O2 interstitial in amorphous InGaZnO4, charge state 0, triplet O2, neither O atom bonded to a metal by r2SCAN (remark: a learned potential made the glass) → interatomic distance in the O–O bond 1.224 Å, maximum harmonic wavenumber ν̃_max of the defect atoms, host held fixed 1441 cm⁻¹, mean Bader atomic charge Q_B of the specified O atoms -0.10 e